Calculated properties

reaction [CH3][N]1[SiH]2[N]([CH3])[C]12[CH3]* → [CH3][N]1[Si]2[N]([CH3])[C]12[CH3]* + H* on Ni/Si-terminated NiSi(010) (axes b < a < c); harmonic transition-state theory on RPBE//rev-vdW-DF2 (remark: a pose with a barely broken bond is lower; it probably has a faster way to split); base-10 logarithm of the forward reaction rate constant in s⁻¹ at 200 °C: 13.0; base-10 logarithm of the forward reaction rate constant in s⁻¹ at 300 °C: 13.1; base-10 logarithm of the forward reaction rate constant in s⁻¹ at 400 °C: 13.1
α-cristobalite SiO2(101) surface with 4.9 single silanol groups/nm², reaction O-GaEt2* + H2 → O-GaHEt* + C2H6 (co-reactant's ligand exchange; following O-H* + GaEt3 → O-GaEt2* + C2H6; the grafted Ga is bonded to one O and one OH of the surface), 1.63 nm² cell; r2SCAN+rVV10; TS bond length of the new H-C bond: 1.54 Å; TS bond length of the new Ga-H bond: 1.77 Å; H-H distance at the transition state (a bond that the reaction breaks): 1.07 Å; saddle-point distance R(Ga···C) of the bond broken in the reaction: 2.18 Å; lower bound on the imaginary frequency of the transition state: 1394 cm^-1
β-Si3N4(0001) terminated with 6.0 NH2 and 6.0 NH per nm², at an adsorbed HF coverage of 2.7 per nm², reaction HF(g) → HF(surface, split or whole), 1.50 nm² cell; HSE06//r2SCAN+rVV10 (remark: not checked against measurements); mean ΔE_rxn from 1.3 nm⁻² up to this coverage: -0.83 eV
O vacancy near the amorphous ZrO2/amorphous SiO2 interface, 2.7 Å into the amorphous SiO2 from interface 2, at a site bonded to 2 Si; r²SCAN (remark: one site in one model; shallow levels aren't counted); most stable defect charge state with the Fermi energy at the amorphous ZrO2 valence-band edge: 2 e; stable charge state with the Fermi level at the conduction band minimum of a-ZrO2: 0.00 e
aqueous reaction of H3PO4 with Si(OH)3–NH2 (a molecular model of silicon nitride) to cleave the Si–N linkage, no further explicit waters, etchant at 1 mol/L, associative path; PBE0-D3(BJ)/SMD//B3LYP-D4 (remark: this method missed its lab check; ωB97M-V's Si-N barriers are far below those from measured etch rates); largest free energy barrier at 25 °C measured from the reactants or any preceding minimum: 24.3 kJ mol⁻¹; log10 of the pseudo-first-order Eyring rate constant per bond in s⁻¹ at 25 °C and 1 mol/L etchant: 8.5
wurtzite aluminium nitride, B–Ge defect pair (B_Al–Ge_Al), charge 0, spin 1/2, about C1 symmetry, nucleus: Ge with 4 N at 1.95 to 2.08 Å, part of the defect and with the most spin; HSE06 (remark: this charge is never the stable one; the isotropic part lacks core polarization); isotropic component of the germanium-73 hyperfine tensor: -574 MHz; anisotropic ⁷³Ge hyperfine coupling constant b (A∥ = a + 2b): -8.75 MHz
one Ne atom on free-standing monolayer 1H-MoS2 with a vacancy of one Mo and all its six S neighbours; r2SCAN+rVV10 (remark: the empty opening is metastable); zero-point energy correction at the permeation transition state relative to the free gas: 0.017 eV
Ti2AlN (P63/mmc), Cl trapped at a vacancy of Ti, Cl next to 3 Ti, one Al atom moved from its own site to a site of Ti, including the vacancy's formation, Cl taken from HCl with release of H2, removed Ti referred to the pure element; r²SCAN (remark: not checked against measurements); solution energy without ZPE correction: 4.01 eV; zero-point-corrected energy of solution ΔE_sol: 4.01 eV
Sn-doped polar orthorhombic HfO2 (Pca2₁) with Sn on 6.25% of cation sites, clamped to the polar phase's (001) plane at 0% biaxial strain, in its own lowest orientation, one quasi-random Hf30Sn2O64 cell; LDA (remark: not checked against measurements); ΔE vs. polar Pca21 film: 0.0 meV per formula unit
gaseous PO(OMe), name: methoxooxophosphorus; binary-encounter-Bethe (BEB) theory on G0W0 levels//ωB97X-D3(BJ) (remark: not checked against measurements); 100 eV total electron ionisation (EI) cross-section: 8.93 Å²; 200 eV total electron ionisation (EI) cross-section: 7.37 Å²; 500 eV total electron ionisation (EI) cross-section: 4.46 Å²; 1000 eV total electron ionisation (EI) cross-section: 2.73 Å²
pristine InAs (110) facet, O atom (in ClMoO2; bonded to Mo, and to In of the surface; one of 2 alike) of the adsorbed product of the step MoO2Cl2 → MoO2Cl* + Cl*, coverage 0.64 per nm²; PBEsol ΔSCF on r2SCAN+rVV10 geometries (remark: not checked against measurements; the product may have lower forms; less sure, as electrons probably drifted into a level that the hole pulls down); O 1s binding energy shift relative to O bonded to Mo in gas-phase MoO2Cl2: -2.71 eV
amorphous In-Ga oxide (In:Ga = 3:1), O atom (neighbours Ga at 1.86 Å (which has 4 O), In at 2.05 Å (4 O), In at 2.37 Å (6 O); 2.42 Å from the defect) at an O vacancy (charge 0; the missing O was bonded to 2 In and 1 Ga; nearest metals In at 1.6 Å, Ga at 1.6 Å, In at 2.3 Å, In at 3.2 Å and Ga at 3.5 Å); r²SCAN (remark: not checked against measurements; a learned potential made the glass; with the core hole its sign may differ); initial-state contribution to the O 1s binding energy shift from the average over O atoms in the defect-free film: 0.33 eV; initial-state O 1s core-level binding energy shift relative to the same atom in the defect-free structure: 0.37 eV
CoAl (Pm-3m), in compression along [111], other stresses relaxed; r²SCAN; relative volume change at 12% compressive strain: -8.1 %; relative volume change at 14% compressive strain: -9.5 %; relative volume change at 16% compressive strain: -10.9 %
gas-phase protolysis MnCp2 + CH3SH → Mn(CH3S)Cp + CpH; PBE0-D3(BJ)//ωB97X-D3(BJ) (remark: the same calculation in ωB97M-V missed its lab check on transition metals' reaction enthalpies; a ground state's spin is unsure); enthalpy of reaction at 298 K: 16.5 kJ mol⁻¹
3C-carborundum (F-43m), vanadium dopant on a Si site, net spin 0 μB at charge +1 and 1 μB at charge 0; HSE06 (remark: such energies were too low in their lab check); vertical transition energy for radiative electron capture, initial charge state +1: 0.70 eV; vertical electron photoionization energy of the defect in charge state 0: 1.41 eV; vertical PL energy, valence band hole captured by the defect at q = 0: 0.81 eV; optical ionization energy (vertical) for hole detrapping from charge +1: 1.52 eV
product complex of the gas-phase ligand exchange Ti(CH3)Cl3 + Al(N(CH3)2)3 → Ti(N(CH3)2)Cl3 + Al(N(CH3)2)2(CH3), singlet; r2SCAN-D4//ωB97X-D3(BJ) (remark: not checked against measurements); relative enthalpy at 298 K (vs. separated reactants): -183.6 kJ mol⁻¹
monoclinic ZrO2 (P21/c), Al on Zr's site next to Cl on O's site, in its lowest form at each charge; DD-r2SCAN (remark: not checked against measurements); relaxation volume of the defect with charge -1, electron chemical potential at the VBM: 8.6 Å3; charge-state -1 relaxation volume, Fermi level pinned to the conduction band edge: 8.3 Å3
CH3CH2O adsorbed on Mo(110) with a precoverage of 2.9 (CH3)3CN nm⁻², 1.75 nm² cell; rev-vdW-DF2 (remark: this method missed its lab check on clean surfaces); ΔEf (vs. CH4(g), H2O(g), H2(g)): 0.29 eV
amorphous InGaZnO4 with 6.9 OH per nm², band of the symmetric C-H stretch of CH3 bonded to Sn (3 modes per cell) at the reacting site before the step O-SnMe3* + H2O → O-SnMe2(OH)* + CH4 (earlier: SnMe4 binds at O-H and loses Me as CH4), 1.2 nm² cell; PBEsol (remark: one small patch, and a learned potential made the glass); average length of the bonds undergoing the stretching vibration: 1.102 Å
amorphous Ta2O5 with 4.7 OH per nm², surface O atom (bonded to 2 Ta; 1.9 Å below the adsorbate-free surface's top heavy atom) beside the adsorbed product of the step O-H* + O-Ti(NMe2)3* → (O)2Ti(NMe2)2* + HNMe2 (earlier: Ti(NMe2)4 binds at O-H and loses NMe2 as HNMe2), coverage 0.79 per nm²; r2SCAN on r2SCAN+rVV10 geometries (remark: one small patch, and a learned potential made the glass; the surface is metastable, as it has a lower form; the product may have lower forms); ground-state partial charge on O from Bader analysis: -1.15 e; Bader charge of O with the core hole (hole charge included): -0.71 e
germanium-I, Al–In defect pair (Al_Ge–In_Ge), net spin 1 μB at charge -1 and 0 μB at charge -2; r2SCAN + one-dimensional multiphonon theory with HSE06 coupling (remark: the pair isn't bound at some charges; such values missed their lab check badly, and real capture can be far faster); electron-capture cross section of the -1 charge state at room temperature, direct multiphonon process: 4.2e-17 cm²
h-boron nitride (P63/mmc), Si–Si defect pair (Si_B–Si_B), at the measured lattice, charge +1, spin 1/2, about C1 symmetry, nucleus: N with 3 B at 1.44 to 1.45 Å, 3.77 Å from the atom with the most spin; r2SCAN on HSE06 geometries (remark: in a test radical the isotropic part was over 25% off the all-electron value); ¹⁴N isotropic hyperfine coupling constant: 2.23 MHz; ¹⁴N anisotropic hyperfine constant b (A∥ = a + 2b): 0.45 MHz
O vacancy near the amorphous La2O3/amorphous HfO2 interface, 2.3 Å into the amorphous La2O3 from interface 1, at a site bonded to 4 La; HSE06 (remark: one site in one model); net spin polarization N↑ − N↓ in charge state 0: 0.00 μ_B; d(La–La), shortest across the vacancy in the 0 charge state: 3.57 Å
superlattice of alternating (110) layers of perovskite BaTiO3 and BaZrO3, 3 and 1 cation planes in turn, stress-free, space group Pmm2; HSE06 on r2SCAN+rVV10 geometries (remark: not checked against measurements); calculated band gap: 3.61 eV